Calculated properties

crystal  space group  theory  result
Zr2PTe2  R-3m  r2SCAN+rVV10  calculated Eg (1L) 0.00 eV
PbReO4F  #12  r2SCAN+rVV10  calculated Eg (1L) 4.49 eV; calculated lowest single-layer direct bandgap 4.50 eV; calculated monolayer band gap with spin-orbit coupling 4.33 eV
FePd2O6  #162  HSE06  calculated Eg (1L) 1.94 eV
InTaOBr2Cl2  #5  HSE06  calculated Eg (1L) 1.94 eV